{"formula": "Ge3Sb4O12", "sg": "I-43d", "xc": "r²SCAN", "electronic permittivity": 3.87, "ionic permittivity": 6.97, "refractive index": 1.97, "birefringence": 0.000, "reflectance below the gap": 0.106, "electronic polarisability [Å³ per formula unit]": 34.3}
{"formula": "Ba₂LaAg₅S₆ (barium lanthanum silver sulfide)", "sg": "C2/m", "xc": "HSE06", "electronic permittivity": 5.98, "refractive index": 2.44, "birefringence": 0.064, "reflectance below the gap": 0.176, "electronic polarisability [Å³ per formula unit]": 50.0}
{"formula": "Ag2CrO4", "sg": "Pnma", "xc": "HSE06", "electronic permittivity": 5.11, "refractive index": 2.26, "birefringence": 0.075, "reflectance below the gap": 0.149, "electronic polarisability [Å³ per formula unit]": 13.2}
{"formula": "antiperovskite potassium auride oxide", "xc": "r2SCAN and r2SCAN+rVV10", "electronic permittivity": 4.38, "ionic permittivity": 7.95, "refractive index": 2.09, "birefringence": 0.000, "reflectance below the gap": 0.125, "electronic polarisability [Å³ per formula unit]": 17.5}
{"formula": "Al₂Ge₂O₇", "sg": "P2₁/c", "xc": "r²SCAN", "electronic permittivity": 3.01, "ionic permittivity": 6.41, "refractive index": 1.73, "birefringence": 0.035, "reflectance below the gap": 0.072, "electronic polarisability [Å³ per formula unit]": 12.0}
{"formula": "BaSr₂S₃ (barium strontium sulfide)", "sg": "P3̄m1", "xc": "r2SCAN and r2SCAN+rVV10", "electronic permittivity": 4.36, "ionic permittivity": 6.68, "refractive index": 2.09, "birefringence": 0.004, "reflectance below the gap": 0.124, "electronic polarisability [Å³ per formula unit]": 21.9}
{"formula": "(H3O)LiSO4", "sg": "Pna21", "xc": "HSE06", "electronic permittivity": 2.19, "refractive index": 1.48, "birefringence": 0.044, "reflectance below the gap": 0.037, "electronic polarisability [Å³ per formula unit]": 6.70}
{"formula": "BaInAsO", "sg": "Pmc2₁", "xc": "r2SCAN and r2SCAN+rVV10", "electronic permittivity": 6.28, "ionic permittivity": 4.81, "refractive index": 2.51, "birefringence": 0.498, "reflectance below the gap": 0.184, "electronic polarisability [Å³ per formula unit]": 16.9}